First-principles data

ZrRbCsI6 (F-43m) by PBEsol -> shear modulus (Hill average) 5.78 GPa, Young's modulus (Hill average) 14.83 GPa, elastic constant C11 16.46 GPa, elastic constant C12 8.86 GPa, elastic constant C44 7.65 GPa
AlIn3P2Sb2 (R3m), -1% strain applied along the [11-20] axis by SevenNet-l3i5+D3(BJ) (machine-learned potential) -> volume 28 Å³ per atom
Pt3Ge3BC (Amm2) by PBE -> density 9.149 g/cm³, mean distance to the nearest neighbour 2.187 Å, lattice constant a 2.785 Å, lattice constant b 6.802 Å, lattice constant c 15.82 Å, mean distance from the Ge site to its first shell of neighbours 3.023 Å
Ta2HfCaO8 (P2), -0.8% strain applied along the [001] axis by optB88-vdW -> volume 12 Å³ per atom
GaAuSc (P63mc), (0001) biaxial strain, ε = +0.8% by AM05 -> density of states within about 0.2 eV of the Fermi level 0.693 states/eV per atom
Mg3ZnO4 (Pm-3m) by SevenNet-l3i5 (machine-learned potential) -> elastic Debye temperature 714.8 K
YSc (P-6m2) by SCAN -> density of states within about 0.2 eV of the Fermi level 1.711 states/eV per atom, mean Fermi velocity 2.835 10⁵ m/s
PtMnGe (P42/mmc) by revTPSS -> density of states within about 0.2 eV of the Fermi level 0.445 states/eV per atom, spin polarisation near the Fermi level -5.98 %, largest spin moment on one atom 3.968 μB